Compound; Symmetry; Method; Calculated energy gap [eV]
GeMo₄S₈; No. 216; HSE06; 0.73
AgCuHgGeTe₄; No. 82; HSE06+D3; 0.41
Rb3AuPb4; Pmmn; HSE06; 0.67
CaGa₂Sb₂O₇; No. 155; G0W0 with spin-orbit coupling; 5.30